Simulation summary

Task: estimate the TASK on r2SCAN geometries result for rutile GeO2:W (P42/mnm) with W_Ge on 4.17% of Ge sites, 1.5×10²¹ cm⁻³ (periodic array of neutral dopants, undoped r2SCAN lattice, site symmetry mmm, no SOC) (remark: not checked against measurements; another form is close in energy, and other methods may prefer it; one dopant per cell can't show mixed charge states).
Answer: number of free carriers each dopant contributes to the host bands 0.00

Q: What does DFT-r2SCAN give for an In atom (with a share of the trapped electrons; neighbours O at 2.19, 2.22, 2.26, 2.29 and 2.64 Å; nearest metal Ga at 2.66 Å; 1.75 Å from the defect) at an O vacancy (charge 0; the missing O was bonded to 1 In and 2 Ga; nearest metals In at 1.8 Å, Ga at 1.8 Å, Ga at 2.7 Å, Ga at 3.0 Å and In at 3.6 Å) in a-In-Ga-O (cation ratio In:Ga = 2:1) (remark: not checked against measurements; a learned potential made the glass; the structure isn't a minimum in HSE06; it may ionize in a larger cell; with the core hole its sign may differ)?
A: The initial-state chemical shift of the In 1s binding energy from its mean in the defect-free film is 0.24 eV and the In 1s binding energy shift in the initial-state approximation, relative to the same atom without the defect is 0.18 eV.

Q: What does PW6B95-D3(BJ)//ωB97X-D3(BJ) give for the protonolysis reaction SiCl3NH2(g) + NH3(g) → SiCl2(NH2)2(g) + HCl(g) (remark: the same calculation in ωB97M-V missed its lab check on activation energies)?
A: The activation enthalpy at 298 K relative to the separated reactants on the singlet surface is 33.1 kJ mol⁻¹.

Q: What does harmonic transition-state theory on rev-vdW-DF2 give for the reaction Ru(C6H6)(chd)* + O* → Ru(cyclo[CH2CHCHCHCHCH])(C6H6)* + OH* on Ru(0001) (chd: 1,3-cyclohexadiene) (remark: this method missed its lab check on barriers; an adsorbate's ring lies on the surface, and has nearly left its metal)?
A: The log10 of the reverse rate coefficient in s⁻¹ per surface site at 300 °C, for unit coverages of the reacting species is -20.3.